Simulation summary

Compound, Symmetry, Case, Functional, Remark, E_form [eV atom⁻¹], lab value
Zr2N2Te, Immm, -, PET-OMat-S (machine-learned potential), -, -1.5, -
Al3NiSc2, #166, -, MACE-MPA-0 (machine-learned potential), -, -0.6, -
BeGe2MgP4, #82, -, PET-OMAD-S (machine-learned potential), -, -0.2, -
SSe5Sn2Ta, #156, -, HSE06+D3(BJ), doubtful: it includes the strain energy of another functional's geometry, -0.6, -
AgCrNi2, #22, -, MACE-MPA-0 (machine-learned potential), -, 0.3, -
Au2SbSn, #26, -, DFT (LDA), doubtful: it includes the strain energy of another functional's geometry, 0.0, -
stannite-type CdCu2SnTe4, -, -, MACE-MPA-0 (machine-learned potential), -, -0.2, -
MnAg2Sn, Fm-3m, -, DFT (r2SCAN), -, 0.1, -
Ba2O7Sn2Sr, #139, -, DFT (PBEsol), -, -2.4, -
Ni5Ag2Sb, I4/mmm, -, DFT (r2SCAN), -, 0.1, -
GeNi3Pt3Si5, #99, -, PET-OMat-S (machine-learned potential), -, -0.4, -
CGeSi, #119, -, DFT (r2SCAN), -, 0.3, -
Hf3Rh5, #55, -, hybrid DFT (HSE06), -, -1.1, -
CaN2Ti, #141, -, r2SCAN+SOC, doubtful: it includes the strain energy of another functional's geometry, -1.4, -
GaKPbS4, #82, -, DFT (PBEsol), -, -0.6, -
C10H8Br2F2Sb2Ni, #2, -, hybrid DFT (HSE06), doubtful: it includes the strain energy of another functional's geometry, 0.0, -
Ge3SeTe2, #156, -, rSCAN, -, -0.1, -
RhZr3, #223, -, DFT (r2SCAN), -, -0.3, -
CaGaGeLa, #38, -, DFT (LDA), doubtful: it includes the strain energy of another functional's geometry, -0.7, -
HfS3TeZr, #156, -, r2SCAN+rVV10, -, -1.6, -
BiSbTe3, #160, -, r2SCAN+rVV10, doubtful: it includes the strain energy of another functional's geometry, -0.2, -
Cu5Ir4Ni, #156, -, DFT (PBEsol), -, 0.1, -
NiPdPt2Zr4, #1, ordered P1 structure with 56% unlike-atom pairs, BEEF-vdW, doubtful: it includes the strain energy of another functional's geometry, -0.8, -
ZnMoO4, I41/a, -, DFT (PBEsol), -, -1.8, ZnMoO4 (P-1): formation enthalpy -1139.7 kJ/mol